Calculated properties

Compound & Method & Remark & out-of-plane static dielectric constant of the film \\
\hline
P63/mmc BN(0001) on Fm-3m TaN(100), which rearranged & r2SCAN+rVV10 & this method missed its lab check & 3.26 \\
Ti(10-11) (P6$_{3}$/mmc) with an AlGaN$_{2}$(010) (Pmc2$_{1}$) overlayer, which rearranged & r2SCAN+rVV10 & this method missed its lab check & 8.76 \\
NbN(100) (Fm-3m) with a SiO$_{2}$(001) (I-42d) (distorted by relaxation) overlayer & r2SCAN+rVV10 & carriers leaked into the film; this method missed its lab check & 4.14 \\
VN(100) (Fm-3m) with a La$_{2}$O$_{3}$(0001) (P-3m1) overlayer & r2SCAN+rVV10 & this method missed its lab check & 25.3 \\
Ni(111) (Fm-3m) with an YOF(0001) (R-3m) overlayer & r2SCAN+rVV10 & this method missed its lab check & 11.3 \\
W(100) (Im-3m) with a HfO$_{2}$(001) (P4$_{2}$/nmc) (distorted by relaxation) overlayer & r2SCAN+rVV10 & this method missed its lab check & 18.3 \\
1L WS$_{2}$ with a MgF$_{2}$(100) (P4$_{2}$/mnm) overlayer & r2SCAN+rVV10 & this method missed its lab check & 5.37 \\
Ta(110) (Im-3m) with a HfSiO$_{4}$(101) (I4$_{1}$/amd) overlayer & r2SCAN+rVV10 & this method missed its lab check & 11.6 \\
R-3c LaAlO3(11-20), distorted by relaxation, on Pm-3m RuAl(110) & r2SCAN+rVV10 & this method missed its lab check & 25.5 \\
NiAl(110) (Pm-3m) with a HfZrO$_{4}$(101) (P-1) overlayer & r2SCAN+rVV10 & this method missed its lab check & 17.3 \\
Ru(10-10) (P6$_{3}$/mmc) with a BaF$_{2}$(110) (Fm-3m) overlayer & r2SCAN+rVV10 & this method missed its lab check & 7.41 \\
RuO$_{2}$(100) (P4$_{2}$/mnm) with a LaAlO$_{3}$(10-14) (R-3c) (distorted by relaxation) overlayer & r2SCAN+rVV10 & this method missed its lab check & 25.1 \\